{"formula": "Pt7Au2", "sg": "P-31m", "xc": "DFT-HSE06", "calculated band-gap energy [eV]": 0.00}
{"formula": "LaRh4Ge2", "sg": "P42/mnm", "case": "(001) face, film thickness 9.7 Å", "xc": "DFT-HSE06", "calculated band-gap energy [eV]": 0.00}
{"formula": "Ba5Sr4", "sg": "I4/mmm", "case": "(100) surface, 21.5 Å film", "xc": "DFT-HSE06", "calculated band-gap energy [eV]": 0.00}
{"formula": "RbMgCrBr6", "sg": "P312", "xc": "DFT-r2SCAN", "calculated band-gap energy [eV]": 2.27}
{"formula": "YGeBi", "sg": "Cmcm", "case": "(001) face, film thickness 8.3 Å", "xc": "vdW-DF-cx", "calculated band-gap energy [eV]": 0.00}
{"formula": "BaMgAu2Zn", "case": "slab model of the (100) surface, ~9 Å thick", "xc": "MVS", "calculated band-gap energy [eV]": 0.00}
{"formula": "W2Cr", "case": "slab model of the (101) surface, ≈12-Å-thick layer, film plane {310} in the underlying cubic frame, outermost W exchanged for Mo", "xc": "DFT-HSE06", "calculated band-gap energy [eV]": 0.00}
{"formula": "MgCdAgInS4", "sg": "Cm", "xc": "HSEsol", "calculated band-gap energy [eV]": 1.41}
{"formula": "Cs2ScInO4", "sg": "P2/m", "xc": "DFT-HSE06", "calculated band-gap energy [eV]": 3.96}
{"formula": "InAl4As2Sb3", "sg": "Cm", "case": "(010) face, film thickness 8.5 Å", "xc": "HSE12", "calculated band-gap energy [eV]": 1.73}
{"formula": "PdCu3", "sg": "I4/mmm", "case": "(100) face, film thickness 5.5 Å", "xc": "HISS+SOC", "calculated band-gap energy [eV]": 0.00, "experiment": "bulk PdCu3 (Fm-3m): band gap = 0 eV (a metal, no gap)"}
{"formula": "Sc4BBrCl4", "sg": "C2/m", "case": "(010) surface, 7.1 Å film", "xc": "DFT-HSE06", "remark": "doubtful", "calculated band-gap energy [eV]": 0.27}